bare (110)-oriented rutile GeO₂ surface, etch step CH3Cl(g) → CH3 (on 1 O) + Cl (on 1 Ge) (CH3Cl breaking its C-Cl bond), 1.07 nm² surface cell / r²SCAN+rVV10 (remark: sensitive to the slab's thickness; charges from the smooth valence density) / net Bader charge on the Ge atom involved in the reaction at the transition state 2.46 e / net Bader charge on the O atom involved in the reaction at the transition state -1.18 e / net Bader charge on the C atom involved in the reaction at the transition state 0.00 e / net Bader charge on the Cl atom involved in the reaction at the transition state -0.47 e